DFT results

The (10-10) surface plane of δ-AuSn (space group P6<sub>3</sub>/mmc) (11.3 Å slab) was studied in PBEsol, where its average nearest-neighbor distance equals 2.788 Å, its film thickness (nucleus to nucleus) equals 9.607 Å and its minimum interatomic distance equals 2.754 Å. The point defect O<sub>N</sub> in c-Hf<sub>3</sub>N<sub>4</sub> (1 out of 16) was studied in PBE, where its a-axis lattice constant equals 6.721 Å, its ⟨d⟩ from the doped site to its 9 NNs equals 2.481 Å and its relative change in mean atomic volume equals 0.442 %. Within r²SCAN+rVV10, a 2D sheet of 4H-SnS<sub>2</sub> (2-layer stack) is found to have a VBM depth below vacuum of 7.0 eV. In the lab, SnS2 (P-3m1) shows an ionisation energy of 6.44 eV (single crystal, 300 K, slight surface contamination, possible band bending, XPS). CdCl2-type CoCl<sub>2</sub> was studied in LDA (VWN), where its largest single-site spin moment (m<sub>max</sub>) equals 2.484 μ_B. When it is measured, the ordered moment is 3.1 μB (rhombohedral, for Co, neutron diffraction). Within PBEsol, SbAs4P3 (space group R3m) is found to have an E<sub>form</sub> of 0.1 eV/atom. The (110) surface plane of cubic AlN (space group F-43m) (6.2 Å slab) was studied in r²SCAN, where its VBM depth below vacuum equals 6.0 eV. Measurements on AlN (P63mc) find an ionisation energy of 9.5 eV (air-exposed epitaxial film, unchanged after sputter and anneal, synchrotron ARUPS). KNaIn<sub>2</sub>Te<sub>4</sub> (space group I422) was studied in r²SCAN, where its crystal density equals 4.957 g cm⁻³, its average nearest-neighbor distance equals 3.035 Å, its average bond length from K to its 10 closest atoms equals 3.648 Å and its average bond length from Na to its 10 closest atoms equals 3.648 Å. Within revPBE+D3, CuPt-ordered InGaP<sub>2</sub> is found to have a theoretical max. energy gap near E<sub>F</sub> of 0.728 eV and a theoretical gap between the highest occupied and lowest unoccupied levels of 0.728 eV. Measurements on it find a band gap of 1.85 eV (CuPt-ordered, 298 K, ordered alloy, smallest gap observed). In2AlAs3 (space group P3m1) was studied in PBE, where its a-axis lattice constant equals 4.259 Å and its lattice parameter c equals 10.44 Å. Within PBEsol, TaNbTe8 (space group P422) (remark: doubtful: the cell and its end members may not have kept one structure) is found to have an energy relative to the composition-weighted average of NbTe<sub>4</sub> and TaTe<sub>4</sub> in their P4/mcc forms of -0.858 meV per atom. A neutral Zn vacancy (site 1 of 2) in MgZn4O5 (space group Imm2) (30-atom cell) was studied in LAK, where its total spin moment per cell equals 2 μ_B and its largest single-site spin moment (m<sub>max</sub>) equals 0.296 μ_B. Within PBEsol, the (010) surface plane of SnGeTe<sub>2</sub> (space group Cm) (10.7 Å slab) is found to have a theoretical band-gap energy of 0.3 eV. Janus PtSSe was studied in vdW-DF-C09 (remark: doubtful: it includes the strain energy of another functional's geometry), where its E<sub>form</sub> equals -0.4 eV/atom. Within PBEsol, the point defect Na<sub>Eu</sub> in EuB<sub>6</sub> (space group Pm-3m) (1 out of 4) is found to have an a-axis lattice constant of 4.133 Å, a ⟨d⟩ from the doped site to its 24 NNs of 3.034 Å and a relative change in mean atomic volume of 0.376 %. Within PBE, Ba<sub>2</sub>ZnS<sub>3</sub> (space group Pnma) is found to have an E<sub>form</sub> of -1.7 eV/atom. Within PBEsol, the (11-20) surface plane of Ga<sub>3</sub>As<sub>2</sub>Sb (space group P3m1) (4.1 Å slab) is found to have a surface energy per unit area of 0.5 J m-2. Within HSE06@PBE, the (110) surface plane of Cs<sub>3</sub>BrI<sub>2</sub> (space group P4/mmm) (9.4 Å slab) is found to have an EA of 1.2 eV. Within LDA, the point defect v<sub>Al</sub><sup>×</sup> (site 2 of 4) in GaAl<sub>4</sub>As<sub>4</sub>Sb (space group Cm) (supercell of 30 atoms) (remark: doubtful) is found to have a total spin moment per cell of 0.265 μ_B and a largest single-site spin moment (m<sub>max</sub>) of 0.076 μ_B. A 2D sheet of Ta<sub>3</sub>CrSe<sub>8</sub> was studied in LDA, where its a-axis lattice constant equals 3.393 Å, its unit-cell edge length b equals 11.60 Å and its height difference Δz between the highest and lowest atoms equals 3.354 Å. The (11-20) surface plane of Sc<sub>3</sub>InN<sub>4</sub> (space group R-3m) (6.4 Å slab) was studied in PBEsol, where its average nearest-neighbor distance equals 2.088 Å, its film thickness (nucleus to nucleus) equals 4.816 Å and its minimum interatomic distance equals 2.048 Å. The (100) surface plane of Mg<sub>5</sub>SSe<sub>3</sub>Te (space group Imm2) (8.6 Å slab) was studied in PBE, where its theoretical minimum direct band gap equals 2.032 eV. The (001) surface of Ir2SbAsS2 (space group P21) (11.8 Å film) was studied in HSE06@PBE, where its theoretical band-gap energy equals 1.0 eV. The point defect Zn<sub>Al</sub> in Nb<sub>6</sub>AlSiC<sub>4</sub> (space group P-6m2) (1 out of 4) was studied in r²SCAN, where its density of states N(E) averaged over approximately E<sub>F</sub> ± 0.4 eV equals 0.353 states/eV per atom. Within PBEsol, the point defect v<sub>Hf</sub><sup>×</sup> in Hf<sub>3</sub>As<sub>2</sub>S<sub>3</sub> (space group P-62m) (relative to the pure elements, supercell of 24 atoms) is found to have a formation energy E<sub>f</sub> of 5.0 eV. Within AM05, the point defect v<sub>As</sub><sup>×</sup> (site 1 of 2) in Al<sub>4</sub>PSbAs<sub>2</sub> (space group I-4) (relative to the pure elements, supercell of 32 atoms) (remark: doubtful: it includes the strain energy of another functional's geometry) is found to have a formation energy E<sub>f</sub> of 3.7 eV. The (110) surface plane of Hf<sub>3</sub>CN<sub>2</sub> (space group I4/mmm) (6.9 Å slab) was studied in rev-vdW-DF2 (remark: doubtful: it includes the strain energy of another functional's geometry), where its surface energy per unit area equals 2.0 J m-2. Within LDA, the (010) surface plane of Mg<sub>4</sub>ZnO<sub>5</sub> (space group Immm) (8.4 Å slab) (remark: doubtful: it includes the strain energy of another functional's geometry) is found to have a surface energy per unit area of 1.2 J m-2. Within LDA, Cd<sub>2</sub>Mg<sub>7</sub>ZnTe<sub>10</sub> (space group Pm) is found to have a harmonic mean of the directional hole effective masses of 0.320 mₑ. Within PBEsol, a sheet of 1T-PtSe2 (space group P-3m1) (4 layers) (remark: doubtful) is found to have a density of states N(E) averaged over approximately E<sub>F</sub> ± 0.2 eV of 0.201 states/eV per atom. The (010) surface plane of Ag<sub>2</sub>CuSn (space group P2<sub>1</sub>/m) (4.5 Å slab) was studied in PET-MAD-S 1.6 (machine-learned potential), where its surface energy per unit area equals 0.8 J m-2. The point defect Ga<sub>As</sub> (next to 3 Cr and 6 Ni) in CrNiAs (space group P-62m) (1 out of 9) was studied in MACE-MPA-0 (machine-learned potential), where its substitutional energy equals 0.3 eV. Within PBE, the (110) surface plane of CsCl-type CoSi (space group Pm-3m) (11.8 Å slab) is found to have a density of states N(E) averaged over approximately E<sub>F</sub> ± 0.2 eV of 0.558 states/eV per atom, a DOS spin polarization near E<sub>F</sub> of -17.63 % and a largest single-site spin moment (m<sub>max</sub>) of 0.666 μ_B.